crystal, symmetry, case, theory, remark, hole effective mass (harmonic mean over directions) [m0]
MgCd5S5Se, "Cm, #8", -, GLLB-SC, -, 0.557
SOCl2, "P21/c, #14", external pressure of 2 GPa, HSE06+D3, doubtful, 4.164
GeH3BCl5PSi, "P21/m, #11", external pressure of 1 GPa, r²SCAN+rVV10, doubtful, 1.767
GaInCu2S4, "I-42m, #121", external pressure of 1.5 GPa, PBEsol, -, 0.219